## orthorhombic HfNb<sub>3</sub>O<sub>8</sub> (space group Pmmm, #47)
GGA-PBEsol results
DOS within ~0.4 eV of E<sub>F</sub>: 0.455 states/eV per atom